Computed values

Ba3Ta2O8 (space group R-3m) by HSE06 => calculated band gap 6.0 eV